crystal  space group  theory  density [g/cm³]  mean distance to the nearest neighbour [Å]  lattice constant a [Å]  mean distance from K to its 12 nearest neighbours [Å]
K2AgInCl6  Fm-3m  GGA-PBEsol  3.164  2.744  10.25  3.626